F diffusion along the Σ7 (321)[-111] symmetric tilt grain boundary in bcc Mo by RPBE (remark: the same calculation in r2SCAN missed its lab check) => segregation energy from its most stable site in bulk Mo (negative if bound) -2.40 eV